| Crystal | Symmetry | Method | Result |
|---|---|---|---|
| BiPbAsO$_5$ | No. 2 | SevenNet-0 (machine-learned potential) | volume per atom 17.3 Å³ per atom |
| Ru7Si2O12 | C2/c | PBEsol+SOC | D(E) averaged from about 0.4 eV below to about 0.4 eV above E$_F$ 0.633 states/eV per atom |